Simulation summary

When BIBO (BiB3O6) (at 300 kelvin) is calculated with DFT-r2SCAN, the median speed (heat carriers) is 3.1 km/s.
When Ta7NdO19 (P-6c2) (at 300 kelvin) is calculated with DFT-r2SCAN, the median speed (heat carriers along the worst direction) is 1.8 km/s.
We ran DFT-r2SCAN on α-SrCN2 (at 300 kelvin) and found that its median speed (heat carriers along the best direction) is 2.1 km/s and its median lifetime (heat carriers along the best direction) is 12 ps.
When BaZr4P6O24 (R-3) (at 300 kelvin) is calculated with DFT-r2SCAN, the median speed (heat carriers) is 1.9 km/s and the median lifetime (heat carriers) is 1.4 ps.
We ran r2SCAN+rVV10 on Cu2O3H3Cl (P21/m) (at 300 kelvin) and found that its median speed (heat carriers along the best direction) is 2.4 km/s and its median lifetime (heat carriers along the best direction) is 5.1 ps.
We ran DFT-r2SCAN on BeKPO4 (Pna21) (at 300 kelvin) and found that its median speed (heat carriers) is 2.5 km/s.
When Na2Li2B2O5 (Cmcm) (at 300 K) is calculated with DFT-r2SCAN, the median speed (heat carriers along the worst direction) is 2.0 km/s and the median lifetime (heat carriers along the worst direction) is 0.89 ps.
When AlAsO4 (I-4) (at 300 K) is calculated with DFT-r2SCAN, the median speed (heat carriers) is 3.6 km/s.
We ran DFT-r2SCAN on LiAsO3 (C2/c) (at 300 kelvin) and found that its median speed (heat carriers along the best direction) is 2.6 km/s and its median lifetime (heat carriers along the best direction) is 2.7 ps.
When CsCrP2S7 (C2) (at 300 K) is calculated with DFT-r2SCAN, the median speed (heat carriers) is 1.4 km/s.
We ran DFT-r2SCAN on GaNb3(PO4)6 (R3) (at 300 K) and found that its median speed (heat carriers) is 2.3 km/s.
We ran DFT-r2SCAN on In2H3P3O9 (P63/m) (at 300 kelvin) and found that its median speed (heat carriers along the best direction) is 2.1 km/s and its median lifetime (heat carriers along the best direction) is 12 ps.
We ran DFT-r2SCAN on ZrTaP3O12 (R3c) (at 300 kelvin) and found that its median speed (heat carriers) is 2.6 km/s.
We ran DFT-r2SCAN on Ge3N4 (I-43d) (at 300 kelvin) and found that its median speed (heat carriers) is 3.9 km/s.
We ran r2SCAN+U on Y2CoS2O14Te2 (P-1) (at 300 kelvin) and found that its median speed (heat carriers along the best direction) is 2.0 km/s and its median lifetime (heat carriers along the best direction) is 6.4 ps.
When Sr2BN2I (P21/m) (at 600 kelvin) is calculated with DFT-r2SCAN, the median speed (heat carriers along the worst direction) is 1.1 km/s.
We ran DFT-r2SCAN on Sn2Ag3Si3P6 (I-43m) (at 300 kelvin) and found that its median speed (heat carriers) is 2.1 km/s.
We ran DFT-r2SCAN on NbP4O12 (C2/c) (at 300 kelvin) and found that its median speed (heat carriers along the worst direction) is 1.9 km/s and its median lifetime (heat carriers along the worst direction) is 5.3 ps.
We ran r2SCAN+rVV10 on Ni(ClO4)2 (R-3) (at 300 K) and found that its median speed (heat carriers along the best direction) is 2.2 km/s and its median lifetime (heat carriers along the best direction) is 4.2 ps.
When MnMgP2O7 (C2) (at 300 kelvin) is calculated with r2SCAN+U, the median speed (heat carriers) is 2.3 km/s.
When Cr3RbO8 (C2/m) (at 300 kelvin) is calculated with r2SCAN+U, the median speed (heat carriers along the worst direction) is 1.6 km/s and the median lifetime (heat carriers along the worst direction) is 4.5 ps.
We ran DFT-r2SCAN on Ti2O9P2 (P-1) (at 600 kelvin) and found that its median speed (heat carriers along the best direction) is 2.4 km/s and its median lifetime (heat carriers along the best direction) is 2.2 ps.
We ran r2SCAN+rVV10 on SiH (P-3m1) (at 300 kelvin) and found that its median speed (heat carriers along the worst direction) is 1.8 km/s and its median lifetime (heat carriers along the worst direction) is 5.3 ps.
When Ca11(CN2)2N6 (P42/mnm) (at 300 K) is calculated with DFT-r2SCAN, the median speed (heat carriers along the worst direction) is 2.8 km/s and the median lifetime (heat carriers along the worst direction) is 3.4 ps.
We ran DFT-r2SCAN on CaCuSi4O10 (P4/ncc) (at 300 K) and found that its median speed (heat carriers along the worst direction) is 1.8 km/s and its median lifetime (heat carriers along the worst direction) is 2.2 ps.
We ran r2SCAN+U on tavorite FeSO4F (C2/c) (at 600 kelvin) and found that its median speed (heat carriers along the worst direction) is 1.7 km/s and its median lifetime (heat carriers along the worst direction) is 1.9 ps.
We ran DFT-r2SCAN on Tl3PO4 (P63) (at 300 kelvin) and found that its median speed (heat carriers along the best direction) is 1.0 km/s.
When C4H4Li2O6 (C2221) (at 300 kelvin) is calculated with r2SCAN+rVV10, the median speed (heat carriers along the worst direction) is 1.4 km/s.
When BSeF (P3m1) (at 300 kelvin) is calculated with r2SCAN+rVV10, the median speed (heat carriers along the best direction) is 3.2 km/s.
We ran DFT-r2SCAN on La2(CN2)3 (C2/m) (at 300 K) and found that its median speed (heat carriers along the best direction) is 2.5 km/s and its median lifetime (heat carriers along the best direction) is 8.7 ps.
When moganite-type AlPO4 (at 300 kelvin) is calculated with DFT-r2SCAN, the median speed (heat carriers along the best direction) is 2.7 km/s and the median lifetime (heat carriers along the best direction) is 11 ps.